Relaxed structures from a DFT study of these cases:
- an O vacancy with added Cl near the interface of amorphous SiO2 on amorphous InGaZnO4
- an O vacancy near the interface of amorphous SiO2 on amorphous InGaZnO4

They can include metastable forms and reference structures, such as a clean host or a free molecule. Learned potentials proposed many of the starting structures, and made any amorphous part.

A periodic cell (ClGa20In20O149Si35Zn20, charge +1), relaxed in r2SCAN:
245
Lattice="11 0 0 0 11 0 0 0 26.3236" pbc="T T T"
O 6.928 4.564 0.036
O 4.814 10.308 0.049
Si 9.361 10.101 0.136
O 7.67 9.988 0.211
O 9.832 0.56 0.492
O 6.801 1.907 0.516
O 1.564 7.511 0.522
Zn 8.906 2.157 0.634
O 4.704 3.748 0.625
Zn 0.478 5.815 0.629
Ga 6.326 0.166 0.763
O 2.214 2.546 0.771
O 2.168 10.473 0.827
In 5.415 5.82 0.918
O 9.567 6.044 1.026
O 6.647 7.498 1.15
O 10.03 9.039 1.195
In 8.631 7.592 1.905
Ga 0.926 8.726 1.922
Zn 3.025 3.911 2.018
In 1.916 1.026 2.21
O 9.087 3.242 2.214
O 1.088 4.757 2.235
O 6.055 10.795 2.519
O 4.319 5.434 2.687
Zn 4.614 9.4 2.699
O 2.719 8.476 2.843
Ga 10.725 3.627 2.895
O 10.981 7.49 3.111
O 0.742 10.268 3.148
O 6.026 2.862 3.203
O 0.498 2.04 3.385
O 3.516 10.955 3.358
Zn 7.876 2.477 3.462
O 3.176 2.566 3.48
Zn 3.677 7.014 3.749
O 8.172 8.562 3.689
Ga 5.564 4.533 3.794
O 7.027 5.647 3.917
Zn 0.804 5.925 3.941
Zn 7.408 10.3 3.876
In 5.035 1.236 4.031
O 8.564 0.836 4.247
Ga 2.251 9.859 4.162
O 5.145 8.247 4.254
O 10.379 4.53 4.531
In 10.645 0.617 4.676
In 9.971 8.188 4.803
Zn 6.845 7.424 4.862
O 2.436 6.154 4.957
Ga 2.542 2.222 5.184
O 6.178 10.928 5.3
O 1.749 0.571 5.434
In 8.414 4.93 5.356
O 4.784 4.605 5.466
O 7.284 3.161 5.635
O 2.667 9.028 5.711
O 10.557 9.852 5.793
O 8.613 6.947 5.859
O 4.245 1.911 5.96
Zn 5.035 9.361 5.952
O 0.223 6.997 6.102
O 10.091 1.846 6.345
O 1.85 3.575 6.285
Ga 3.157 4.968 6.28
In 7.903 1.217 6.376
Zn 10.851 3.641 6.357
Ga 1.935 7.527 6.495
Ga 5.628 3.488 6.738
O 6.204 7.961 6.892
O 9.415 4.757 7.29
In 1.992 10.485 7.273
O 3.191 6.444 7.41
Ga 9.995 6.607 7.476
O 8.119 10.485 7.535
O 6.124 1.83 7.65
O 4.238 10.151 7.58
Ga 4.495 0.971 7.694
Zn 9.997 9.824 7.66
O 6.482 4.885 7.768
O 3.964 3.931 7.911
Ga 7.499 8.773 7.928
Zn 5.293 6.601 8.012
O 1.58 8.591 8.154
O 2.736 1.267 8.29
O 9.214 8.091 8.289
Zn 10.348 1.646 8.364
O 8.471 2.211 8.496
Ga 2.389 3.06 8.486
O 0.309 10.972 8.482
Ga 7.924 4.018 8.621
O 0.399 6.108 8.718
O 0.546 3.23 8.771
Ga 6.833 1.435 9.425
In 2.253 6.979 9.389
O 4.367 7.612 9.47
Ga 10.762 4.674 9.647
O 6.833 9.017 9.645
O 5.03 0.693 9.707
In 4.767 9.599 9.745
Zn 4.885 4.197 9.823
O 8.928 4.952 9.878
O 6.607 3.227 10.044
Zn 0.877 9.648 9.989
O 3.156 3.083 10.276
O 3.37 5.617 10.598
O 6.18 5.887 10.643
O 2.816 10.088 10.698
In 3.07 1.113 10.839
O 10.238 10.311 10.836
O 7.578 0.643 10.93
In 8.314 9.577 10.973
O 1.337 8.005 11.084
Ga 7.928 5.85 11.18
O 0.462 4.965 11.338
Ga 4.715 6.771 11.26
O 9.681 2.503 11.394
Zn 2.311 4.279 11.547
O 8.916 7.319 11.676
Ga 10.49 0.888 11.781
O 1.205 1.56 11.851
In 7.667 2.563 11.891
O 4.752 8.525 11.995
In 0.126 6.902 12.366
Zn 10.369 3.889 12.588
O 7.817 4.609 12.566
In 2.668 8.922 12.674
O 5.712 2.675 12.838
O 3.563 1.157 12.929
O 7.551 9.447 12.932
O 4.489 5.802 13.075
O 9.892 0.053 13.399
O 2.126 6.866 13.418
O 2.449 4.152 13.485
Ga 5.738 9.122 13.524
Si 4.977 1.451 13.648
Zn 8.514 7.854 13.601
O 5.867 0.11 13.669
In 6.056 4.56 13.666
O 10.245 5.533 13.702
O 10.395 8.401 13.694
O 1.358 10.193 13.671
Zn 7.879 0.154 13.86
In 1.771 1.959 13.863
Si 3.056 5.627 13.925
O 8.153 2.066 14.061
O 10.768 2.696 14.068
Si 10.838 9.902 14.11
O 6.6 7.607 14.37
O 4.058 9.087 14.461
Si 9.428 2.543 14.975
O 4.613 2.065 15.096
Si 9.777 5.452 15.244
O 6.38 5.189 15.522
O 3.425 5.652 15.505
O 8.641 6.628 15.463
O 9.096 4.023 15.561
Si 6.988 6.656 15.647
O 10.454 10.051 15.695
O 1.744 1.725 15.838
Si 4 9.493 16.045
O 9.667 1.536 16.211
O 0.039 5.703 16.199
O 5.381 10.32 16.271
O 7.919 10.634 16.323
O 2.651 10.286 16.395
Si 9.509 10.981 16.608
Si 4.782 2.2 16.711
Si 2.299 0.771 16.98
O 6.276 1.627 17.044
O 4.466 3.724 17.011
Si 3.61 5.073 17.022
Si 6.535 0.025 17.136
O 6.603 7.325 17.053
O 4.127 8.268 17.067
O 3.73 1.312 17.545
O 2.115 4.838 17.608
Si 0.638 5.501 17.676
Si 5.222 7.428 17.91
O 4.467 6.01 18.037
O 1.281 0.701 18.227
O 9.835 10.758 18.161
O 0.743 6.991 18.313
O 10.648 4.572 18.559
O 6.561 10.529 18.669
Si 10.894 0.63 19.039
O 10.184 2.063 19.269
O 5.725 8.108 19.3
Cl 6.197 3.235 19.516
O 2.751 8.144 19.666
Si 10.449 3.556 19.803
Si 1.348 7.338 19.761
Si 5.931 9.635 19.868
O 4.426 10.066 20.304
O 3.293 3.78 20.363
O 0.157 10.92 20.45
O 1.64 5.938 20.494
O 0.333 8.275 20.607
O 0.785 3.482 20.699
Si 4.832 3.946 20.808
O 9.226 4.076 20.75
Si 3.418 8.957 20.908
Si 1.99 4.471 21.042
O 5.04 5.54 20.962
O 6.798 9.783 21.217
Si 0.653 9.689 21.355
O 2.24 9.744 21.676
O 4.133 7.877 21.904
O 5.043 3.16 22.202
Si 5.027 6.564 22.202
Si 8.919 3.967 22.333
O 6.564 6.977 22.413
O 7.642 3.033 22.625
O 2.186 4.673 22.631
Si 6.826 10.385 22.748
O 6.138 0.856 22.816
O 10.913 9.781 22.765
O 8.966 8.047 22.88
Si 6.202 2.441 23.072
O 10.264 3.448 23.055
O 8.612 5.42 23.055
O 8.41 10.622 23.062
Si 7.917 6.893 23.25
Si 9.494 9.488 23.431
O 4.476 5.725 23.503
O 6.172 9.394 23.825
Si 3.012 5.113 23.933
O 5.871 2.808 24.615
Si 10.641 3.453 24.633
O 2.342 6.394 24.696
O 0.82 2.377 24.868
O 3.034 3.769 24.858
O 7.611 6.933 24.854
O 9.73 9.463 25.019
O 2.861 9.124 25.085
O 3.075 0.974 25.162
O 10.956 4.948 25.224
O 9.199 3.172 25.364
Si 2.328 2.417 25.475
In 6.21 8.483 25.635
In 8.747 5.274 25.656
Si 2.757 7.605 25.702
Si 3.206 10.509 25.907
Si 6.02 3.207 26.172
O 4.309 7.295 26.186

A periodic cell (ClGa20In20O149Si35Zn20, charge +1), relaxed in r2SCAN:
245
Lattice="11 0 0 0 11 0 0 0 26.3236" pbc="T T T"
O 6.93 4.556 0.048
O 4.811 10.306 0.038
Si 9.354 10.092 0.135
O 7.664 9.981 0.216
O 9.829 0.555 0.472
O 6.794 1.899 0.507
O 1.562 7.509 0.521
Zn 8.905 2.152 0.612
O 4.698 3.742 0.61
Zn 0.473 5.814 0.619
Ga 6.318 0.159 0.764
O 2.208 2.539 0.764
O 2.171 10.468 0.827
In 5.41 5.814 0.913
O 9.563 6.045 1.019
O 6.64 7.493 1.145
O 10.025 9.039 1.2
In 8.622 7.589 1.899
Ga 0.925 8.723 1.922
Zn 3.022 3.905 2.009
In 1.919 1.02 2.211
O 9.089 3.237 2.194
O 1.084 4.751 2.222
O 6.048 10.782 2.52
O 4.319 5.424 2.681
Zn 4.612 9.388 2.717
O 2.724 8.47 2.846
Ga 10.723 3.62 2.886
O 10.982 7.487 3.108
O 0.746 10.264 3.144
O 6.021 2.849 3.197
O 0.496 2.035 3.38
Zn 7.874 2.469 3.433
O 3.514 10.945 3.371
O 3.173 2.559 3.472
O 8.161 8.549 3.686
Ga 5.562 4.522 3.791
Zn 3.676 7.002 3.752
O 7.026 5.634 3.911
Zn 0.807 5.918 3.923
Zn 7.405 10.289 3.879
In 5.04 1.22 4.033
O 8.557 0.833 4.23
Ga 2.245 9.848 4.168
O 5.144 8.232 4.279
O 10.38 4.524 4.525
In 10.639 0.615 4.671
In 9.957 8.177 4.796
O 2.43 6.143 4.942
Zn 6.837 7.404 4.878
Ga 2.547 2.216 5.176
O 6.18 10.909 5.312
O 1.742 0.572 5.433
In 8.415 4.925 5.352
O 4.78 4.599 5.461
O 7.277 3.16 5.627
O 2.652 9.014 5.721
O 10.561 9.842 5.773
O 4.248 1.898 5.949
O 8.594 6.943 5.86
Zn 5.032 9.322 5.98
O 0.19 6.99 6.101
O 10.071 1.859 6.33
O 1.865 3.559 6.305
Ga 3.164 4.987 6.284
In 7.89 1.225 6.358
Zn 10.858 3.646 6.353
Ga 1.892 7.522 6.504
Ga 5.638 3.505 6.739
O 6.218 7.951 6.948
O 9.417 4.757 7.29
In 2.001 10.486 7.268
O 3.029 6.397 7.442
Ga 9.982 6.611 7.492
O 8.168 10.516 7.512
Zn 10.036 9.818 7.648
O 4.242 10.162 7.58
Ga 4.506 0.982 7.677
O 6.132 1.843 7.659
O 6.544 4.883 7.747
O 3.989 3.906 7.897
Ga 7.518 8.835 7.899
O 1.547 8.613 8.17
O 2.745 1.265 8.282
Zn 10.332 1.646 8.338
Zn 5.637 6.614 8.327
O 9.207 8.11 8.289
Ga 2.365 3.058 8.419
O 8.467 2.216 8.531
O 0.318 10.999 8.468
Ga 7.96 4.021 8.611
O 0.526 3.238 8.734
O 0.352 6.139 8.763
In 2.259 6.955 9.38
Ga 6.822 1.469 9.461
O 4.333 7.647 9.457
O 6.823 9.089 9.608
O 5.03 0.716 9.719
Ga 10.775 4.664 9.66
In 4.752 9.624 9.738
Zn 4.813 4.133 9.782
O 8.941 4.932 9.902
Zn 0.869 9.62 9.952
O 6.568 3.274 10.056
O 3.086 3.08 10.239
O 6.273 6.131 10.412
O 3.471 5.582 10.568
O 2.801 10.093 10.694
In 3.035 1.12 10.793
O 10.217 10.296 10.779
In 8.3 9.577 10.949
O 7.608 0.703 10.975
Ga 7.94 5.902 11.143
O 1.356 7.999 11.074
Ga 4.757 6.8 11.231
O 0.538 4.966 11.32
O 9.702 2.558 11.404
Zn 2.399 4.286 11.581
Ga 10.427 0.888 11.692
O 8.951 7.344 11.661
O 1.167 1.488 11.827
In 7.683 2.673 11.892
O 4.771 8.558 11.979
In 0.141 6.891 12.343
O 7.666 4.713 12.534
Zn 10.616 3.818 12.61
In 2.679 8.949 12.649
O 3.553 1.112 12.89
O 5.691 2.683 12.854
O 7.552 9.443 12.904
O 4.532 5.902 13.05
O 9.883 0.048 13.345
O 2.142 6.955 13.425
O 2.495 4.255 13.48
Ga 5.739 9.137 13.523
O 5.868 0.113 13.648
Si 4.953 1.44 13.631
Zn 8.519 7.86 13.582
Zn 7.865 0.201 13.732
In 5.98 4.555 13.718
O 10.268 5.496 13.657
O 10.42 8.399 13.673
O 1.344 10.244 13.707
In 1.679 1.539 13.877
Si 3.085 5.712 13.906
O 8.172 2.094 14.021
O 10.82 2.627 14.097
Si 10.801 9.904 14.095
O 6.604 7.652 14.398
O 4.045 9.121 14.451
Si 9.444 2.537 14.959
O 4.564 2.003 15.088
Si 9.798 5.449 15.202
O 8.663 6.632 15.401
O 9.123 4.023 15.53
O 6.402 5.209 15.539
O 3.488 5.733 15.484
Si 7.014 6.676 15.644
O 10.412 10.058 15.67
O 1.72 1.646 15.863
Si 4.008 9.48 16.049
O 9.632 1.534 16.206
O 0.046 5.718 16.17
O 5.371 10.329 16.273
O 7.902 10.622 16.356
O 2.658 10.247 16.451
Si 9.482 10.982 16.61
Si 4.76 2.194 16.693
O 4.456 3.729 16.94
Si 2.302 0.735 17.028
O 6.261 1.637 17.026
Si 3.637 5.103 16.985
O 4.174 8.236 17.04
Si 6.521 0.036 17.142
O 6.663 7.322 17.072
O 3.723 1.323 17.564
O 2.138 4.877 17.563
Si 0.649 5.51 17.646
Si 5.266 7.416 17.907
O 4.514 5.994 18.028
O 9.851 10.751 18.151
O 1.303 0.675 18.288
O 0.731 6.994 18.299
O 10.675 4.559 18.526
O 6.535 10.556 18.681
Si 10.888 0.621 19.054
O 10.184 2.061 19.254
O 5.736 8.113 19.299
Cl 6.184 3.244 19.488
Si 1.338 7.336 19.748
O 2.741 8.143 19.654
Si 10.457 3.556 19.779
Si 5.924 9.641 19.872
O 4.417 10.06 20.306
O 3.291 3.782 20.356
O 1.632 5.935 20.478
O 0.109 10.914 20.474
O 0.322 8.27 20.598
O 0.787 3.476 20.684
O 9.235 4.085 20.725
Si 4.831 3.948 20.796
Si 3.404 8.953 20.901
Si 1.986 4.47 21.032
O 5.038 5.542 20.953
O 6.793 9.787 21.218
Si 0.636 9.68 21.358
O 2.226 9.745 21.662
O 4.113 7.87 21.898
O 5.048 3.159 22.187
Si 5.015 6.562 22.196
Si 8.92 3.97 22.307
O 6.548 6.984 22.411
O 7.648 3.027 22.593
O 2.175 4.676 22.621
Si 6.827 10.386 22.749
O 6.141 0.857 22.818
O 10.913 9.754 22.779
O 8.952 8.041 22.872
O 10.264 3.455 23.037
O 8.599 5.417 23.029
Si 6.21 2.444 23.058
O 8.412 10.617 23.064
Si 7.905 6.886 23.24
Si 9.487 9.475 23.434
O 4.466 5.719 23.494
O 6.17 9.396 23.826
Si 3.002 5.109 23.927
O 5.887 2.823 24.6
Si 10.634 3.453 24.617
O 2.334 6.388 24.695
O 3.025 3.762 24.847
O 7.601 6.919 24.845
O 0.81 2.376 24.859
O 9.714 9.438 25.023
O 2.857 9.119 25.081
O 3.065 0.968 25.153
O 10.946 4.946 25.214
O 9.188 3.17 25.343
Si 2.318 2.411 25.467
In 6.204 8.478 25.631
In 8.741 5.27 25.653
Si 2.753 7.601 25.698
Si 3.203 10.505 25.901
Si 6.019 3.204 26.164
O 4.305 7.289 26.179

A periodic cell (ClGa20In20O149Si35Zn20, charge +1), relaxed in HSE06:
245
Lattice="11 0 0 0 11 0 0 0 26.3236" pbc="T T T"
O 6.928 4.563 0.048
Si 9.35 10.082 0.11
O 7.663 9.975 0.214
O 9.828 0.545 0.411
O 6.792 1.902 0.506
O 1.568 7.526 0.526
Zn 8.919 2.146 0.556
O 4.706 3.748 0.596
Zn 0.457 5.835 0.618
Ga 6.313 0.158 0.746
O 2.213 2.534 0.756
O 2.228 10.494 0.832
In 5.398 5.812 0.899
O 9.547 6.069 1.016
O 6.644 7.475 1.098
O 10.021 9.046 1.19
In 8.604 7.62 1.86
Ga 0.929 8.717 1.938
Zn 3.016 3.898 2.009
In 1.934 1.02 2.21
O 9.108 3.216 2.155
O 1.069 4.746 2.213
O 6.03 10.779 2.5
O 4.33 5.42 2.676
Zn 4.595 9.397 2.749
Ga 10.724 3.605 2.874
O 2.724 8.475 2.862
O 10.992 7.489 3.111
O 0.757 10.269 3.121
O 6.013 2.835 3.228
O 0.487 2.017 3.361
Zn 7.869 2.453 3.36
O 3.507 10.95 3.407
O 3.156 2.55 3.472
O 8.156 8.549 3.654
Ga 5.55 4.51 3.802
Zn 3.669 6.997 3.761
O 7.015 5.607 3.918
Zn 0.801 5.906 3.917
Zn 7.405 10.299 3.856
In 5.034 1.213 4.046
O 8.547 0.849 4.215
Ga 2.226 9.853 4.179
O 5.141 8.226 4.294
O 10.365 4.506 4.512
In 10.623 0.622 4.659
Zn 6.839 7.392 4.849
In 9.939 8.157 4.774
O 2.42 6.136 4.947
Ga 2.537 2.198 5.176
In 8.416 4.918 5.339
O 6.185 10.914 5.298
O 1.713 0.565 5.439
O 4.762 4.585 5.469
O 7.268 3.181 5.667
O 2.617 9.015 5.729
O 10.523 9.838 5.71
O 8.584 6.931 5.822
O 4.229 1.875 5.94
Zn 5.056 9.324 5.993
O 0.174 7.001 6.1
In 7.873 1.24 6.342
O 10.048 1.855 6.32
O 1.853 3.547 6.289
Zn 10.845 3.639 6.349
Ga 3.144 4.976 6.289
Ga 1.875 7.52 6.511
Ga 5.637 3.523 6.755
O 6.235 7.969 6.975
O 9.403 4.772 7.281
In 1.998 10.483 7.273
O 2.983 6.38 7.449
Ga 9.981 6.613 7.49
O 8.174 10.536 7.478
Zn 10.033 9.821 7.588
O 4.237 10.17 7.577
Ga 4.487 0.99 7.669
O 6.109 1.851 7.662
O 6.519 4.88 7.792
O 3.961 3.886 7.891
Ga 7.526 8.872 7.906
O 1.552 8.616 8.178
O 2.73 1.256 8.271
Zn 10.311 1.639 8.33
O 9.204 8.119 8.252
Ga 2.345 3.04 8.422
Zn 5.687 6.647 8.369
O 0.301 10.985 8.449
O 8.444 2.228 8.537
Ga 7.962 4.029 8.607
O 0.511 3.243 8.722
O 0.345 6.15 8.768
In 2.263 6.963 9.382
Ga 6.79 1.502 9.465
O 4.328 7.665 9.467
O 6.826 9.15 9.606
O 5.008 0.722 9.719
Ga 10.778 4.673 9.658
In 4.737 9.638 9.724
Zn 4.788 4.114 9.764
O 8.945 4.922 9.901
Zn 0.849 9.618 9.956
O 6.547 3.285 10.082
O 3.057 3.066 10.238
O 6.313 6.208 10.415
O 3.501 5.584 10.553
O 2.804 10.101 10.711
In 3.045 1.12 10.824
O 10.198 10.322 10.786
O 7.578 0.738 10.971
In 8.272 9.656 10.959
Ga 7.963 5.905 11.145
O 1.359 7.994 11.078
Ga 4.772 6.813 11.228
O 0.541 4.965 11.317
O 9.706 2.542 11.444
Zn 2.411 4.308 11.575
Ga 10.441 0.884 11.737
O 8.985 7.324 11.679
O 1.182 1.461 11.865
In 7.688 2.673 11.906
O 4.767 8.559 11.994
In 0.145 6.888 12.346
O 7.658 4.71 12.519
Zn 10.644 3.808 12.625
In 2.687 8.943 12.65
O 3.572 1.132 12.905
O 5.718 2.688 12.913
O 7.557 9.453 12.902
O 4.551 5.915 13.045
O 9.898 0.024 13.373
O 2.164 6.969 13.42
O 2.518 4.284 13.47
Ga 5.746 9.137 13.527
Zn 8.533 7.866 13.571
O 5.88 0.114 13.662
Si 4.968 1.44 13.659
In 5.993 4.577 13.714
O 10.298 5.485 13.667
O 10.438 8.386 13.69
O 1.357 10.222 13.729
Zn 7.875 0.191 13.799
In 1.695 1.493 13.905
Si 3.106 5.73 13.901
O 8.211 2.085 14.029
O 10.853 2.609 14.111
Si 10.815 9.884 14.12
O 6.636 7.671 14.415
O 4.063 9.134 14.464
Si 9.477 2.526 14.967
O 4.557 1.962 15.119
Si 9.821 5.441 15.207
O 8.685 6.62 15.398
O 9.157 4.012 15.534
O 6.421 5.222 15.526
O 3.507 5.744 15.477
Si 7.045 6.679 15.647
O 10.417 10.04 15.69
O 1.735 1.611 15.881
Si 4.037 9.48 16.061
O 9.661 1.524 16.213
O 0.059 5.721 16.18
O 5.39 10.337 16.292
O 7.915 10.644 16.365
O 2.69 10.235 16.485
Si 9.498 10.978 16.625
Si 4.761 2.192 16.713
O 4.458 3.732 16.923
O 6.263 1.644 17.049
Si 3.656 5.114 16.975
O 4.218 8.228 17.034
Si 2.322 0.719 17.055
O 6.704 7.311 17.081
Si 6.533 0.047 17.159
O 3.727 1.333 17.596
O 2.16 4.904 17.558
Si 0.665 5.513 17.651
Si 5.304 7.409 17.904
O 4.546 5.992 18.014
O 9.864 10.745 18.163
O 1.321 0.646 18.31
O 0.723 6.992 18.314
O 10.704 4.544 18.522
O 6.553 10.558 18.69
Si 10.905 0.605 19.068
O 10.215 2.05 19.254
O 5.762 8.114 19.293
Cl 6.181 3.256 19.487
O 2.737 8.143 19.652
Si 10.474 3.546 19.773
Si 1.341 7.332 19.756
Si 5.937 9.638 19.871
O 4.427 10.047 20.297
O 3.292 3.771 20.386
O 1.646 5.93 20.474
O 0.111 10.9 20.487
O 0.333 8.26 20.614
O 0.791 3.479 20.693
O 9.239 4.064 20.7
Si 4.834 3.94 20.806
Si 3.409 8.949 20.893
Si 1.988 4.471 21.044
O 5.038 5.532 20.96
O 6.801 9.793 21.215
Si 0.648 9.67 21.368
O 2.237 9.745 21.658
O 4.113 7.866 21.887
O 5.069 3.147 22.188
Si 5.01 6.56 22.192
Si 8.925 3.969 22.282
O 6.538 6.985 22.408
O 7.665 3.019 22.581
O 2.162 4.694 22.63
Si 6.848 10.385 22.744
O 6.165 0.853 22.829
O 8.952 8.036 22.841
O 10.93 9.736 22.79
O 10.271 3.475 23.021
O 8.595 5.421 22.969
O 8.434 10.61 23.046
Si 6.232 2.44 23.057
Si 7.909 6.878 23.21
Si 9.493 9.457 23.42
O 4.452 5.728 23.49
O 6.201 9.391 23.817
Si 2.993 5.123 23.931
O 5.913 2.827 24.596
Si 10.63 3.488 24.599
O 2.334 6.401 24.705
O 3.017 3.776 24.848
O 7.617 6.905 24.814
O 0.8 2.413 24.863
O 9.692 9.401 25.009
O 3.047 0.982 25.128
O 2.853 9.132 25.08
O 10.925 4.977 25.204
O 9.184 3.204 25.317
Si 2.31 2.423 25.46
In 6.213 8.472 25.608
In 8.734 5.284 25.659
Si 2.754 7.619 25.7
Si 3.216 10.525 25.881
Si 6.028 3.209 26.158
O 4.304 7.299 26.176
O 4.829 10.33 26.301

A periodic cell (ClGa20In20O149Si35Zn20, net moment 1 μB), relaxed in HSE06:
245
Lattice="11 0 0 0 11 0 0 0 26.3236" pbc="T T T"
O 6.913 4.578 0.039
Si 9.34 10.084 0.107
O 7.654 9.993 0.194
O 9.822 0.55 0.386
O 6.79 1.915 0.501
O 1.552 7.545 0.518
Zn 8.914 2.149 0.57
O 4.695 3.754 0.593
Zn 0.457 5.843 0.621
Ga 6.306 0.173 0.747
O 2.2 2.555 0.751
O 2.244 10.53 0.826
In 5.384 5.826 0.916
O 9.551 6.074 1.019
O 6.651 7.478 1.091
O 10 9.05 1.19
In 8.603 7.609 1.897
Zn 2.99 3.917 2.023
Ga 0.901 8.712 1.958
In 1.924 1.036 2.214
O 9.085 3.235 2.152
O 1.055 4.761 2.215
O 6.016 10.785 2.493
O 4.301 5.429 2.677
Zn 4.579 9.403 2.757
Ga 10.704 3.619 2.873
O 2.687 8.481 2.865
O 10.95 7.491 3.118
O 0.737 10.279 3.115
O 5.991 2.853 3.218
O 0.457 2.022 3.34
Zn 7.85 2.476 3.379
O 3.494 10.955 3.407
O 3.13 2.558 3.471
O 8.135 8.557 3.674
Ga 5.532 4.527 3.805
Zn 3.643 7.007 3.765
O 6.996 5.629 3.914
Zn 0.773 5.915 3.937
Zn 7.386 10.309 3.859
In 5.02 1.227 4.046
O 8.531 0.858 4.212
Ga 2.205 9.869 4.182
O 5.114 8.233 4.29
O 10.351 4.513 4.513
In 10.603 0.633 4.659
In 9.917 8.173 4.798
Zn 6.815 7.404 4.868
O 2.398 6.147 4.955
Ga 2.518 2.213 5.183
In 8.398 4.926 5.337
O 6.164 10.923 5.297
O 1.694 0.578 5.43
O 4.741 4.598 5.471
O 7.247 3.186 5.661
O 2.596 9.028 5.731
O 10.521 9.853 5.729
O 8.57 6.935 5.847
O 4.211 1.89 5.94
Zn 5.031 9.337 5.987
O 0.16 7.009 6.11
In 7.855 1.24 6.344
O 10.032 1.856 6.33
O 1.831 3.56 6.295
Ga 3.124 4.987 6.296
Zn 10.823 3.641 6.351
Ga 1.862 7.532 6.518
Ga 5.614 3.526 6.752
O 6.207 7.972 6.966
O 9.386 4.773 7.291
In 1.958 10.495 7.272
O 2.988 6.398 7.454
Ga 9.955 6.622 7.494
O 8.141 10.538 7.497
Zn 10.003 9.83 7.601
O 4.213 10.174 7.577
Ga 4.459 0.995 7.668
O 6.085 1.852 7.656
O 6.494 4.885 7.793
O 3.941 3.899 7.901
Ga 7.498 8.864 7.914
O 1.54 8.624 8.19
O 2.702 1.263 8.259
Zn 10.291 1.646 8.35
Zn 5.619 6.636 8.329
O 9.182 8.125 8.273
Ga 2.328 3.045 8.433
O 8.421 2.233 8.539
O 0.273 10.986 8.471
Ga 7.946 4.036 8.598
O 0.495 3.246 8.748
O 0.327 6.159 8.775
Ga 6.763 1.501 9.447
In 2.24 6.972 9.388
O 4.317 7.655 9.479
O 6.803 9.135 9.62
O 4.979 0.73 9.716
Ga 10.755 4.684 9.658
In 4.714 9.64 9.703
Zn 4.772 4.122 9.776
O 8.922 4.915 9.91
Zn 0.847 9.634 9.977
O 6.526 3.279 10.086
O 3.051 3.065 10.248
O 6.277 6.16 10.458
O 3.448 5.591 10.583
O 2.8 10.106 10.725
In 3.045 1.121 10.864
In 8.278 9.689 10.933
O 10.223 10.346 10.855
O 7.534 0.728 10.957
Ga 7.946 5.909 11.148
O 1.347 7.993 11.1
Ga 4.742 6.798 11.235
O 0.479 4.971 11.345
O 9.682 2.51 11.464
Zn 2.327 4.305 11.542
O 8.975 7.323 11.681
Ga 10.5 0.897 11.827
O 1.21 1.56 11.927
In 7.663 2.651 11.879
O 4.738 8.52 12.03
In 0.111 6.909 12.364
O 7.712 4.691 12.529
Zn 10.45 3.874 12.615
In 2.666 8.912 12.667
O 3.586 1.204 12.938
O 5.748 2.697 12.933
O 7.538 9.475 12.882
O 4.519 5.811 13.066
O 9.913 0.044 13.436
O 2.141 6.862 13.42
O 2.485 4.163 13.485
Ga 5.743 9.136 13.524
Zn 8.52 7.9 13.557
O 5.876 0.119 13.698
Si 4.992 1.459 13.681
In 6.054 4.584 13.729
O 10.237 5.524 13.706
O 10.401 8.393 13.728
O 1.373 10.155 13.707
Zn 7.889 0.195 13.79
In 1.81 1.982 13.905
Si 3.085 5.64 13.913
O 8.197 2.092 14.056
O 10.812 2.709 14.126
Si 10.854 9.888 14.141
O 6.668 7.662 14.403
O 4.082 9.104 14.486
Si 9.453 2.548 14.994
O 4.592 2.019 15.139
Si 9.794 5.451 15.254
O 3.465 5.656 15.492
O 8.684 6.631 15.512
O 9.115 4.025 15.584
O 6.403 5.248 15.555
Si 7.044 6.699 15.673
O 10.461 10.044 15.723
O 1.768 1.71 15.871
Si 4.026 9.5 16.063
O 9.672 1.531 16.226
O 0.075 5.691 16.188
O 5.392 10.335 16.314
O 2.682 10.286 16.44
O 7.93 10.638 16.376
Si 9.517 10.98 16.627
Si 4.786 2.196 16.74
Si 2.324 0.767 17.016
O 4.479 3.729 17
Si 3.648 5.092 17.009
O 6.283 1.638 17.072
O 6.65 7.367 17.077
O 4.156 8.265 17.072
Si 6.549 0.039 17.166
O 3.738 1.33 17.596
O 2.155 4.884 17.605
Si 0.665 5.51 17.666
Si 5.259 7.44 17.912
O 4.521 6.014 18.021
O 9.86 10.755 18.176
O 1.309 0.683 18.262
O 0.731 6.999 18.309
O 10.689 4.563 18.542
O 6.562 10.554 18.701
Si 10.914 0.623 19.053
O 10.217 2.061 19.259
O 5.734 8.122 19.308
Cl 6.188 3.256 19.511
O 2.738 8.154 19.661
Si 10.468 3.555 19.784
Si 1.34 7.346 19.753
Si 5.931 9.646 19.88
O 4.423 10.064 20.31
O 3.287 3.785 20.383
O 1.636 5.945 20.476
O 0.154 10.923 20.471
O 0.329 8.281 20.602
O 0.788 3.494 20.702
O 9.227 4.061 20.704
Si 4.828 3.946 20.815
Si 3.411 8.957 20.903
Si 1.985 4.488 21.046
O 5.035 5.536 20.966
O 6.8 9.799 21.219
Si 0.652 9.686 21.363
O 2.237 9.743 21.674
O 4.117 7.873 21.89
O 5.051 3.145 22.193
Si 5.015 6.567 22.197
Si 8.914 3.974 22.287
O 6.543 6.991 22.4
O 7.647 3.032 22.585
O 2.168 4.717 22.627
Si 6.843 10.39 22.749
O 6.159 0.859 22.83
O 8.953 8.048 22.83
O 10.917 9.76 22.775
O 8.598 5.435 22.947
O 10.257 3.475 23.022
O 8.428 10.621 23.047
Si 6.219 2.445 23.065
Si 7.914 6.888 23.207
Si 9.488 9.467 23.418
O 4.456 5.739 23.494
O 6.2 9.387 23.811
Si 2.99 5.147 23.935
O 5.899 2.834 24.598
Si 10.622 3.499 24.602
O 2.331 6.433 24.691
O 3.007 3.801 24.847
O 7.624 6.911 24.807
O 0.798 2.427 24.851
O 9.693 9.403 25.004
O 3.047 1.008 25.111
O 2.846 9.156 25.076
O 10.921 4.99 25.194
O 9.181 3.213 25.324
Si 2.305 2.443 25.461
In 6.21 8.484 25.616
In 8.726 5.292 25.678
Si 2.745 7.644 25.702
Si 3.22 10.553 25.872
Si 6.018 3.221 26.163
O 4.292 7.318 26.179
O 4.835 10.356 26.267
